Simulation summary

tetragonal CO₂ in P4₂/mnm by rev-vdW-DF2 (remark: doubtful) => m_h* (harmonic average over directions) 3.348 mₑ
Cs2ScCl5 in P4/mmm by DFT (PBEsol) => ε(0) 7
hexagonal Zr₄GaSiC₂ in P-6m2 by HSE03 => mean density of states in a window of roughly ±0.2 eV centred on E_F 0.302 states/eV per atom
hexagonal TiCo₇ in P-6m2 by DFT (PBEsol) (remark: doubtful) => atomic volume 11 A^3/atom
cubic Xe in Fm-3m, at 8 GPa by rev-vdW-DF2 => m_e* 0.41 mₑ
In3Y4Fe2 in P2/m by MACE-MPA-0 (machine-learned potential) (remark: without LO-TO splitting) => highest Γ-point phonon frequency 263 cm⁻¹
ZnO in R3m, on the lattice of MgO by DFT (r2SCAN) => calculated VBM–CBM gap 1.2 eV [observed: unstrained ZnO (hexagonal): band gap = 3.44 eV (direct, at low temperature)]
cubic PuTl₃ in Pm-3m by DFT (r2SCAN) => magnetic moment 0.0 μ_B/atom
In4SeS in R-3m by DFT (PBEsol) => atomic volume 25 A^3/atom
cubic MnPd₂Ga in Fm-3m by TM => atomic volume 14 A^3/atom
trigonal ZrMo₂O₈ in P-3m1, at 3 GPa by hybrid DFT (HSE06) => calculated VBM–CBM gap 4.4 eV
SrB2PbO6 in R-3 by hybrid DFT (HSE06) => unit-cell parameter a 5.024 Å, unit cell dimension c 17.31 Å, crystallographic density D_x 5.431 g cm⁻³, average distance from each atom to its closest neighbor 1.570 Å, shortest O nearest-neighbour distance 1.376 Å, largest O–ligand distance in the first coordination shell 1.376 Å
orthorhombic CuCo in Pmma by DFT-LDA (remark: doubtful: it includes the strain energy of another functional's geometry) => E_f 0.2 eV/atom
tetragonal ThMn₂Si₂ in I4/mmm, ↑↑↓ by HSEsol => mean density of states in a window of roughly ±0.4 eV centred on E_F 0.342 states/eV per atom, spin polarization around the Fermi energy 5.02 %, largest single-site spin moment (m_max) 2.437 μ_B [observed: ThMn2Si2 (tetragonal, I4/mmm): ordered moment = 1.75 μB (for Mn)]
hexagonal AgMnS₂ in P6₃/mmc, lattice fixed to that of AgNiS₂ by PBEsol+DMFT => calculated VBM–CBM gap 0.0 eV
PtSbSe in P213 by DFT (PBEsol) => E_f -0.5 eV/atom